DFT results

Calculations on a freestanding (010)-oriented nonpolar Pbcn HfO2 thin film with a thickness of 2 cation layers (Miller indices referred to a 4.9 × 5.7 × 5.2 Å cell, clean surface) with r2SCAN on r2SCAN+rVV10 geometries (remark: not checked against measurements) yield a surface formation energy (mean of both faces) of 1.47 J/m^2, a ΔE vs. bulk monoclinic (P21/c) of 1265.8 meV per cation, a parent bulk phase energy with the monoclinic (P21/c) bulk set to zero of 92.7 meV per cation and an absolute vacuum-level difference between the two surfaces of 0.00 eV.
Calculations on a free-standing (001) film of 6 cation layers cut from polar orthorhombic (Pca21) ZrO2 (polar axis c, with 1 × (F⁻ added on the positive face and H⁺ added on the negative face) per 27 Å² cell) with LDA on r2SCAN+rVV10 geometries (remark: not checked against measurements) yield a surface formation energy (mean of both faces, relative to the crystal and free HF at 0 K) of 1.20 J/m^2, an E_rel w.r.t. monoclinic P21/c bulk and HF(g) at 0 K of 372.8 meV per cation and a parent bulk phase energy with the monoclinic (P21/c) bulk set to zero of 40.1 meV per cation.